bilayer α-In₂Se₃ with oppositely polarized layers (tetrahedral sides outward) sliding from AbBcA BaCcB into AbBcA CbAaC registry (at +1% biaxial strain, sites lettered from the bottom, anions in capitals) was studied in LDA (remark: the same calculation in r2SCAN+rVV10 missed its lab check), where its width of a shear domain wall (Frenkel-Kontorova model) equals 2.97 nm. Within PBEsol, La,H-codoped polar orthorhombic ZrO₂ (Pca2₁) with La on 6.25% of cation sites and H on 3.12% of anion sites (stress-free, one quasi-random Zr30La2O62H2 cell) (remark: not checked against measurements) is found to have a lattice constant a of 5.279 Å, a lattice constant b of 5.080 Å and a lattice constant c of 5.108 Å. Within ωB97M-V//ωB97X-D3(BJ), the gas-phase dissociation AsClBr2 → AsBr2 + Cl (remark: not checked against measurements) is found to have a bond dissociation energy at 0 K of 3.09 eV. The reaction Hf-O + CH3OH → Hf-OCH3 + H-O of one molecule with one Hf-O bond in HfO₂ in the amorphous state (at one 2.2 Å bond picked as typical, with the attacked Hf bonded to 8 O, and the leaving O to 3 Hf at angles of 103° and 144° to the bond) was studied in PBE0-D3(BJ) on r2SCAN+rVV10 geometries (remark: the same calculation in r2SCAN+rVV10 missed its lab check on reaction energies; a learned potential made the glass; other bonds change too; the search is unsure in glasses with a metal; the attacked bond doesn't fully break), where its reaction energy (from the free gas and the empty glass, negative if favourable) equals 3.07 eV. atomic F adsorbed on Si-terminated tetragonal MoSi2(112) precovered with 9.7 F per nm² (1.24 nm² cell) was studied in rev-vdW-DF2 (remark: the surface itself rearranges; may include a further rebuilding of the surface), where its net Bader charge on the adsorbate equals -0.84 e, its work function change on adsorption equals 0.15 eV and its highest harmonic wavenumber of the adsorbate equals 638 cm-1. Within PBEsol, wurtzite-phase GaN ((0001) film at +2% biaxial strain, uniform polarization reversal through the layered hexagonal structure) (remark: not checked against measurements) is found to have a switching barrier of 464.2 meV per formula unit. an O vacancy near the interface of monoclinic HfO2(001) on amorphous SiO2 (5.9 Å into the monoclinic HfO2 from interface 1, total charge 0, reaction: among the atoms of the O vacancy + H2, a step that breaks Hf-H, Hf-H and Hf-H and forms Hf-H and Hf-H) was studied in r2SCAN+rVV10 (remark: one path at one site in one model; not checked against measurements), where its energy of the initial state relative to the neutral site alone and H2 in the gas equals -1.12 eV and its energy of the final state relative to the neutral site alone and H2 in the gas equals -0.99 eV. Within ωB97X-D3(BJ), the gas-phase abstraction MoF6 + CH3 → MoF5 + CH3F is found to have a Hirshfeld charge on the Mo in the first product of 1.08 e, a C-F distance (new bond in the second product) of 1.39 Å, a C-F Mayer bond order (new bond in the second product) of 0.86 and a Hirshfeld charge on the C in the second product of -0.01 e.